formula & symmetry & case & theory & remark & result \\
\hline
cubic scandium rhodium germanide Sc4Rh7Ge6 & Im-3m, no. 229 & bismuth on the germanium site (BiGe), x_Bi = 16.7% & mBEEF & - & N(E) within ~0.4 eV of EF 0.378 states/eV per atom \\
tetragonal V4Co5 intermetallic & I4/mmm, no. 139 & - & PET-OMat-S (machine-learned potential) & - & bulk elastic modulus 215 GPa \\
rhombohedral barium bismuthate & - & cadmium on the bismuth site (CdBi) (site 2 of 2), substitution level 1/6 & r2SCAN meta-GGA & - & cell parameter a 6.119 Å; length of lattice vector c 14.91 Å; mean distance between the dopant and its 6 nearest neighbours 2.266 Å; relative change in mean atomic volume -2.788 % \\
OsO2Cl2 & - & iodine on the chlorine site (ICl) in a sheet, substitution level 1/8 & HSE06 hybrid DFT & doubtful & highest spin magnetic moment among all atomic sites 0.916 Bohr magnetons \\
Pt4Pd5Zn4 intermetallic & - & (110) slab, thickness t ≈ 14 Å (ordered-cell indices), Ni substitution at the outermost Pt sites & HISS & - & N(E) within ~0.2 eV of EF 0.281 states/eV per atom; spin polarization near the Fermi level -16.57 % \\
tetragonal Gd2Au2Sn intermetallic & P4/mbm, no. 127 & (100) face, 3.9 Å thick layer & PBEsol+SOC & - & magnetic moment 2.84 μB/atom \\
Pd3Cu3In2 & Pmmm & Cd substituting for Pd (site 2 of 3), 1 in 12 & r2SCAN meta-GGA & - & substitution energy E_sub 1.58 eV \\
tetragonal Ti3Zn2Ga intermetallic & P4/mmm, no. 123 & (110) face, 5.9 Å thick layer & DFT-LDA & - & N(E) within ~0.2 eV of EF 1.274 states/eV per atom \\
C15 TaV2 & Fd-3m, no. 227 & cadmium on the vanadium site (Cd_{V}), substitution level 1/16 & r2SCAN+rVV10+SOC & - & substitution energy E_sub 1.17 eV \\
tetragonal Pb5Se4Te & I4/mmm, no. 139 & - & WC & doubtful: the gap is so narrow that the bands may be inverted & directionally averaged hole effective mass (harmonic mean) 0.138 m₀ \\
orthorhombic SrZnGa2 intermetallic & Cmcm, no. 63 & - & r2SCAN+SOC & - & N(E) within ~0.2 eV of EF 0.319 states/eV per atom \\
NbMo3Se7Te & P1 & Al substituting for Mo (next to 5 Se and 1 Te), 1 in 6 & r2SCAN+D3(BJ) & - & cell parameter a 3.413 Å; b-axis lattice constant 5.900 Å; length of lattice vector c 13.45 Å; mean distance between the dopant and its 6 nearest neighbours 2.555 Å; relative change in mean atomic volume 2.281 % \\
cubic strontium calcium germanide SrCaGe & F-43m, no. 216 & sodium on the calcium site (NaCa), substitution level 1/8 & SCAN+rVV10 & - & highest spin magnetic moment among all atomic sites 0.083 Bohr magnetons \\
tetragonal LaAg4Al2 intermetallic & I4/mmm, no. 139 & - & MACE-MPA-0 (machine-learned potential) & - & atomic volume 19.7 Å³ per atom \\
orthorhombic TiSnS3Se & Imm2, no. 44 & tellurium on the selenium site (TeSe), substitution level 1/6 & AM05 & doubtful: it includes the strain energy of another functional's geometry & substitution energy E_sub 0.45 eV \\
cubic Ag7In intermetallic & Fm-3m, no. 225 & - & r2SCAN meta-GGA & - & cell parameter a 8.288 Å \\
monoclinic Sr4Ca3Zn2 intermetallic & C2/m, no. 12 & - & HSEsol & - & computed band-gap energy 0.00 eV \\
tetragonal calcium gold copper arsenide Ca2AuCu4As3 & P-4m2, no. 115 & - & DFT (PBEsol) & - & atomic volume 17.3 Å³ per atom \\
trigonal rubidium thallium zinc antimonide RbTlZn2Sb2 & P-3m1, no. 164 & - & DFT (PBEsol) & doubtful: the gap is so narrow that the bands may be inverted & average electron effective mass 0.04 m₀ \\
TiWB2 & Pmc21 & - & HSE06 hybrid DFT & doubtful: it includes the strain energy of another functional's geometry & enthalpy of formation -0.86 eV atom⁻¹ \\
monoclinic Ta2WMo8 intermetallic & C2/m, no. 12 & - & PBEsol+DMFT & - & largest lasting magnetic moment of any d shell in the paramagnetic regime 0.070 Bohr magnetons; highest instantaneous on-site magnetic moment of the d electrons 1.744 Bohr magnetons; quasi-particle mass in units of the bare band mass 1.072 \\
tetragonal hafnium niobium carbide Hf4NbC5 (100) surface & I4/m, no. 87 & 14.5 Å thick layer & HSE06 hybrid DFT & - & N(E) within ~0.2 eV of EF 0.149 states/eV per atom \\
InTeS2 & R-3m & (11-20) surface, 13.2 Å film & DFT (PBEsol) & - & specific surface energy 0.36 J/m^2 \\
Mn2Fe3Co2 & C2/m & - & MACE-MPA-0 (machine-learned potential) & - & enthalpy of formation 0.03 eV atom⁻¹ \\
monoclinic potassium tantalum niobium oxide K2TaNbO6 & Cm, no. 8 & neutral oxygen monovacancy (VO) (site 4 of 4), 30-atom supercell, referenced to the pure elements & SOGGA & doubtful: it includes the strain energy of another functional's geometry & ΔEf 5.74 eV \\
tetragonal YMn4Al8 intermetallic & I4/mmm, no. 139 & - & PBEsol+DMFT & - & largest lasting magnetic moment of any d shell in the paramagnetic regime 1.076 Bohr magnetons; highest instantaneous on-site magnetic moment of the d electrons 2.221 Bohr magnetons \\
hexagonal molybdenum phosphide Mo2P3 & P-6m2, no. 187 & neutral molybdenum monovacancy (VMo), 35 atoms per supercell & v2-sregTM & - & N(E) within ~0.4 eV of EF 0.297 states/eV per atom \\
triclinic Ag7Al intermetallic & P-1, no. 2 & neutral silver interstitial (Ag_{i}), 24 atoms per supercell & HSE06 hybrid DFT & - & N(E) within ~0.4 eV of EF 0.223 states/eV per atom \\
orthorhombic BaPd5Ga2 intermetallic & Immm, no. 71 & (010) face, 10.6 Å thick layer & HSEsol & doubtful & N(E) within ~0.2 eV of EF 0.271 states/eV per atom \\
HfZr2N & Cmc21 & (100) surface, 4.8 Å film & r2SCAN meta-GGA & - & ⟨dNN⟩ 2.128 Å; film thickness measured between the outermost atomic centers 3.093 Å; minimum atomic pair distance r_min 2.021 Å \\
CaZn3In4N4 & I4mm & - & PET-OMAD-S (machine-learned potential) & doubtful: it relaxed to a cell whose proportions differ from the given one's by over 8% & enthalpy of formation 0.14 eV atom⁻¹ \\
tetragonal zirconium cobalt phosphide ZrCo4P2 (001) surface & P42/mnm, no. 136 & 5.2 Å thick layer & HSE06 hybrid DFT & - & computed band-gap energy 0.00 eV \\